Formula	Case	Theory	Remark	Stable charge across the gap of Si0.75Ge0.25 [e]
Si dangling bond (backed by two Si and one Ge) with added H near the interface of nitrided SiO2 on Si0.75Ge0.25(110) strained to Si	1.0 Å into the Si0.75Ge0.25 from interface 2	r²SCAN	one site in one model; shallow levels aren't counted; a lower structure may be missing	0.00